When Cs₅HBr₂F₂ (C2/m, monoclinic) is calculated with HSE (remark: doubtful: it includes the strain energy of another functional's geometry), the enthalpy of mixing ΔH_mix from the C2/m end members Cs₅HF₄ and Cs₅HBr₄ is 41.55 meV atom⁻¹.

When Cs₅HBr₃F (Cm, monoclinic) is calculated with r2SCAN+D3(BJ)-ATM+SOC (remark: doubtful: it includes the strain energy of another functional's geometry), the enthalpy of mixing ΔH_mix from the C2/m end members Cs₅HF₄ and Cs₅HBr₄ is 26.91 meV atom⁻¹.

We ran HSE on Cs5HBrF3 (Cm) (remark: doubtful: it includes the strain energy of another functional's geometry) and found that its enthalpy of mixing ΔH_mix from the C2/m end members Cs₅HF₄ and Cs₅HBr₄ is 31.79 meV atom⁻¹.